cubic YScPt2 (space group Fm-3m), substitutional manganese on the scandium site, on 1 of 8 sublattice sites by r2SCAN meta-GGA -> ΔE_sub 1.22 eV
orthorhombic ordered Ga0.8Al0.2As (space group Imm2), (1 0 0) surface plane, 8.1 Å thick film by r2SCAN meta-GGA -> average nearest-neighbor distance 2.433 Å, film thickness measured between the outermost atomic centers 6.518 Å, minimum nearest-neighbour distance 2.419 Å
Zn3Mo2O9 (space group P21/m), Re substituting for Zn (site 3 of 3), 1 in 6 by r2SCAN meta-GGA (remark: doubtful: two programs disagree under PBEsol) -> largest local spin magnetic moment μ_spin 0.622 μ_B
orthorhombic Ni8AgCu4Sn3 (space group Pmmm), substitutional indium on the tin site (site 1 of 2), on 1 of 6 sublattice sites by r2SCAN meta-GGA -> length of lattice vector a 3.835 Å, cell parameter along the b axis 6.945 Å, c lattice constant 7.663 Å, doped-site bond distance d_avg, averaged over the 12 nearest neighbours 2.635 Å, atomic volume change ΔΩ/Ω_0 -0.027 %
rhombohedral IrCo (space group R-3m), (10-11) surface plane, 9.1 Å thick film by HSE06 hybrid DFT (remark: doubtful: it includes the strain energy of another functional's geometry) -> γ_surf 2.03 J/m^2
hexagonal VSn2 (space group P6422) by HSE06 hybrid DFT (remark: doubtful: it includes the strain energy of another functional's geometry) -> E_f 0.09 eV/atom
Ti5In2As (space group Fmmm) by PET-OMAD-S (machine-learned potential) -> V/N 16.9 Å³/atom
SnTiNb2S8, neutral sulfur vacancy (site 6 of 8) in a sheet, 36-site supercell, all Δμ = 0 relative to the elemental phases by PET-MAD-S 1.6 (machine-learned potential) -> energy of formation 1.15 eV
orthorhombic SrCrMn2F8 (space group Cmmm), (1 0 0) surface plane, 3.5 Å thick film by AM05 (remark: not the ground state) -> vacuum work function 3.99 eV
tetragonal K3In2Br5 (space group I4/mmm), (1 1 0) surface plane, 6.5 Å thick film by r2SCAN meta-GGA -> ionization potential (IP) 4.96 eV
HfNbWC3 (space group P3m1) by r2SCAN meta-GGA -> E_f -0.58 eV/atom
orthorhombic MgVO3 (space group Cmcm) by PBEsol+DMFT -> largest lasting magnetic moment of any d shell in the paramagnetic regime 1.013 μ_B, highest instantaneous on-site magnetic moment of the d electrons 1.585 μ_B